First-principles data

We ran PBE on LiRhPtAl4 in P4/mmm and found that its mean atomic volume is 15 Å3/atom.